Calculated properties

Formula	System	Method	Remark	Result
exchange reaction TiCl4(g) + Al(CH3)3(g) → Ti(CH3)Cl3(g) + Al(CH3)2Cl(g)	-	r2SCAN-D4//ωB97X-D3(BJ)	not checked against measurements	298 K enthalpy of the transition structure for elementary step 2 of 2 on the singlet PES relative to infinitely separated reactants -10.7 kJ/mol
wurtzite-structure AlN with 25% of its cation sites occupied by Sc	(0001)-oriented film at -1% epitaxial strain, biaxial, one Al36Sc12N48 special quasirandom structure, uniform switching through the hexagonal layered (h-BN-type) phase	r2SCAN	the same calculation in r2SCAN+rVV10 missed its lab check; real films switch at far lower fields	theoretical intrinsic coercivity from the steepest slope of the polarization-reversal path, forward 31.6 MV/cm; intrinsic coercive field for backward switching, from the steepest slope of the energy path 31.1 MV/cm